crystal, symmetry, system, expt., functional, remark, ΔE_f [eV per atom]
La2GaAl2Sb, P-6m2, -, -, DFT (r2SCAN), -, -0.71
monoclinic FeNb2TeS5, "Cm, No. 8", -, -, SevenNet-0 (machine-learned potential), doubtful: it includes the strain energy of another functional's geometry, -0.64
rhombohedral Ag3SnF7, "R3m, No. 160", -, -, DFT (r2SCAN), -, -1.88
rhombohedral FeAl, "R-3m, No. 166", -, "FeAl (B2, Pm-3m): formation enthalpy = -50 kJ/mol", MACE-MPA-0 (machine-learned potential), not the ground state, -0.15
tetragonal BaLaAlO4, "I4mm, No. 107", -, -, DFT (r2SCAN), -, -3.40
monoclinic MgCdB4, "Cm, No. 8", -, -, DFT (r2SCAN), -, 0.17
trigonal Pb2MnZnO2SeS, "P3m1, No. 156", -, -, vdW-DF-cx, doubtful: it includes the strain energy of another functional's geometry, -0.93
tetragonal Ag2F3, "P4/mmm, No. 123", -, -, hybrid DFT (HSE06), doubtful: it includes the strain energy of another functional's geometry, -0.98
tetragonal KCd2InS4, "I-42m, No. 121", -, -, DFT (r2SCAN), doubtful: it relaxed to a cell whose proportions differ from the given one's by over 8%, -0.90
tetragonal TaCo, "P4/nmm, No. 129", -, -, PET-OMat-S (machine-learned potential), -, -0.12
W4Ru3Ir, Fmm2, -, -, AM05, doubtful: it includes the strain energy of another functional's geometry, -0.02
trigonal Al2PSb, "P3m1, No. 156", -, -, PET-MAD-S 1.6 (machine-learned potential), -, -0.40
monoclinic PdAlF6, "C2/m, No. 12", -, -, DFT-PBEsol, doubtful: it includes the strain energy of another functional's geometry, -2.23
rhombohedral KLi2InF6, "R-3, No. 148", -, -, SevenNet-0 (machine-learned potential), -, -2.75
tetragonal Sc2Rh4ZnAl, "P4/mmm, No. 123", -, -, hybrid DFT (HSE06), -, -1.19
Ru2CuAl6, C2/m, C2/m order, -, hybrid DFT (HSE06), doubtful: it includes the strain energy of another functional's geometry, -0.33
trigonal Ti3IrPt2Si3, "P3m1, No. 156", -, -, rMS-RPBEl, doubtful: it includes the strain energy of another functional's geometry, -0.58
orthorhombic NaIn2I3, "Immm, No. 71", -, -, GAM, -, -0.84
AgVI4, C2, -, -, MACE-MPA-0 (machine-learned potential), -, -0.52
MgZnSiAl2, I4mm, -, -, rMS-RPBEl, doubtful: it includes the strain energy of another functional's geometry, 0.03
trigonal TiSn2S6, "P-31m, No. 162", -, -, PET-OMat-S (machine-learned potential), doubtful: it includes the strain energy of another functional's geometry, -0.61
C6H4Br2O2Se, Pc, -, -, MS0, doubtful: it includes the strain energy of another functional's geometry, -0.14
cubic TiIrCoRu, "F-43m, No. 216", -, -, MACE-MPA-0 (machine-learned potential), -, -0.11
monoclinic BaSrSn4, "P2/m, No. 10", -, -, WC, -, -0.65
monoclinic WHf3S4Se4, "Cc, No. 9", -, -, PET-MAD-S 1.6 (machine-learned potential), -, -1.31
tetragonal PbHfN2, "P4/nmm, No. 129", -, -, hybrid DFT (HSE06), -, -0.78
orthorhombic Au2Cu, "Cmcm, No. 63", -, -, DFT (r2SCAN), -, -0.03
Ni2BiSbAs2, P21, -, -, optPBE-vdW, -, -0.12
tetragonal CrCoCuIn, "P4/nmm, No. 129", -, -, DFT-PBEsol, -, 0.22
orthorhombic Fr3NaBrCl3, "Amm2, No. 38", -, -, DFT (r2SCAN), -, -2.03
cubic SrBaZrVO6, "F-43m, No. 216", -, -, vdW-DF-C09, doubtful: it includes the strain energy of another functional's geometry, -3.38
orthorhombic MgInBr3, "Pnma, No. 62", -, -, r2SCAN+rVV10, doubtful: it includes the strain energy of another functional's geometry, -1.50